Simulation summary

Calculations on monoclinic Ba2Pd6AlGe in C2/m with r2SCAN yield a plasma frequency of 2.96 eV, a rms Fermi velocity of 4.41 ×10⁵ m/s, a resistivity times mean free path of 27.9 ×10⁻¹⁶ Ω m², a lowest plasma frequency of 2.51 eV, a highest plasma frequency of 3.35 eV and a resistivity times mean free path along best axis of 21.7 ×10⁻¹⁶ Ω m².

Calculations on Hf3Mn2Ga4 in C2/m with r2SCAN yield a plasma frequency of 2.00 eV, a rms Fermi velocity of 2.40 ×10⁵ m/s, a resistivity times mean free path of 31.6 ×10⁻¹⁶ Ω m², a lowest plasma frequency of 1.76 eV, a highest plasma frequency of 2.38 eV and a resistivity times mean free path along best axis of 22.8 ×10⁻¹⁶ Ω m².

With r2SCAN, we obtain for tetragonal Mg3Bi in I4/mmm a plasma frequency of 7.04 eV, a rms Fermi velocity of 11.3 ×10⁵ m/s, a resistivity times mean free path of 11.5 ×10⁻¹⁶ Ω m², a lowest plasma frequency of 6.58 eV, a highest plasma frequency of 7.89 eV and a resistivity times mean free path along best axis of 9.53 ×10⁻¹⁶ Ω m².

Calculations on monoclinic Zr2Pd3Cu4 in C2/m with r2SCAN yield a plasma frequency of 3.65 eV, a rms Fermi velocity of 4.57 ×10⁵ m/s, a resistivity times mean free path of 18.7 ×10⁻¹⁶ Ω m², a lowest plasma frequency of 3.22 eV, a highest plasma frequency of 4.09 eV and a resistivity times mean free path along best axis of 15.5 ×10⁻¹⁶ Ω m².

With r2SCAN, we obtain for tetragonal Y2PdPt3Si4 in P-4m2 a plasma frequency of 4.81 eV, a rms Fermi velocity of 5.87 ×10⁵ m/s, a resistivity times mean free path of 13.2 ×10⁻¹⁶ Ω m², a lowest plasma frequency of 3.66 eV, a highest plasma frequency of 5.29 eV and a resistivity times mean free path along best axis of 11.0 ×10⁻¹⁶ Ω m².

Calculations on Tb5Tl3 in P63/mcm with r2SCAN yield a plasma frequency of 1.77 eV, a rms Fermi velocity of 1.74 ×10⁵ m/s, a resistivity times mean free path of 31.2 ×10⁻¹⁶ Ω m², a lowest plasma frequency of 1.57 eV, a highest plasma frequency of 2.10 eV and a resistivity times mean free path along best axis of 21.0 ×10⁻¹⁶ Ω m².

With r²SCAN+rVV10, we obtain for rhombohedral BaSrZnAl in R3m a plasma frequency of 2.39 eV, a rms Fermi velocity of 3.62 ×10⁵ m/s, a resistivity times mean free path of 34.9 ×10⁻¹⁶ Ω m², a lowest plasma frequency of 1.58 eV, a highest plasma frequency of 2.70 eV and a resistivity times mean free path along best axis of 28.3 ×10⁻¹⁶ Ω m².

Calculations on rhombohedral Ca2Pd6SiB in R-3m with r2SCAN yield a plasma frequency of 3.76 eV, a rms Fermi velocity of 5.16 ×10⁵ m/s, a resistivity times mean free path of 19.6 ×10⁻¹⁶ Ω m², a lowest plasma frequency of 3.17 eV, a highest plasma frequency of 4.74 eV and a resistivity times mean free path along best axis of 13.0 ×10⁻¹⁶ Ω m².

Calculations on hexagonal Mg6HgPb2 in P-62m with r2SCAN yield a plasma frequency of 4.56 eV, a rms Fermi velocity of 9.67 ×10⁵ m/s, a resistivity times mean free path of 25.2 ×10⁻¹⁶ Ω m², a lowest plasma frequency of 2.39 eV, a highest plasma frequency of 7.14 eV and a resistivity times mean free path along best axis of 11.4 ×10⁻¹⁶ Ω m².

With r2SCAN, we obtain for hexagonal Ti3PdC2 in P6_3/mmc a plasma frequency of 3.56 eV, a rms Fermi velocity of 2.78 ×10⁵ m/s, a resistivity times mean free path of 11.8 ×10⁻¹⁶ Ω m², a lowest plasma frequency of 3.25 eV, a highest plasma frequency of 3.70 eV and a resistivity times mean free path along best axis of 11.1 ×10⁻¹⁶ Ω m².

With r2SCAN, we obtain for monoclinic TaNi6Cu5 in P2/m a plasma frequency of 3.64 eV, a rms Fermi velocity of 3.76 ×10⁵ m/s, a resistivity times mean free path of 15.6 ×10⁻¹⁶ Ω m², a lowest plasma frequency of 2.91 eV, a highest plasma frequency of 4.73 eV and a resistivity times mean free path along best axis of 9.61 ×10⁻¹⁶ Ω m².

With r2SCAN, we obtain for tetragonal Nb8Fe2PdSb4 in I-42m a plasma frequency of 1.53 eV, a rms Fermi velocity of 2.03 ×10⁵ m/s, a resistivity times mean free path of 46.2 ×10⁻¹⁶ Ω m², a lowest plasma frequency of 1.29 eV, a highest plasma frequency of 1.93 eV and a resistivity times mean free path along best axis of 33.0 ×10⁻¹⁶ Ω m².